We ran HSE06+D3 on RbTaB2O6 (Pmn21, orthorhombic) and found that its formation enthalpy is -2.68 eV/atom. We ran DFT (r2SCAN) on interstitial B in Hf2Al4C5 (R-3m) and found that its Eb of one added B atom is 0.69 eV, its relaxation volume of one B interstitial is -0.2 Å³ and its difference in total cell magnetic moment (with minus without one interstitial B atom) is 0.00 μ_B.